Simulation summary

AlHCl2 surface species on a Ni2Al3(10-11) slab with aluminum termination; rev-vdW-DF2; change in zero-point energy upon adsorption 0.01 eV; net adsorbate charge (Bader partitioning of the electron density) -1.28 e; adsorbate-induced work function change, one adsorbate per 1.21 nm² 0.51 eV; largest harmonic frequency of the adsorbed species 1860 1/cm
Al(N(CH3)2)3 adsorbed on Al/Cu-terminated η2-CuAl(001) (axes b < c < a); rev-vdW-DF2; change in zero-point energy upon adsorption 0.04 eV; net adsorbate charge (Bader partitioning of the electron density) -0.39 e; adsorbate-induced work function change, one adsorbate per 1.48 nm² -0.50 eV; largest harmonic frequency of the adsorbed species 3020 1/cm
Ni(tmeda)Cl2 adsorbed on Al-terminated NiAl(100), tmeda: tetramethylethylenediamine; rev-vdW-DF2 (remark: some starts fell apart, so it may be short-lived); change in zero-point energy upon adsorption -0.03 eV; net adsorbate charge (Bader partitioning of the electron density) -2.38 e; adsorbate-induced work function change, one adsorbate per 1.49 nm² -1.02 eV; largest harmonic frequency of the adsorbed species 3071 1/cm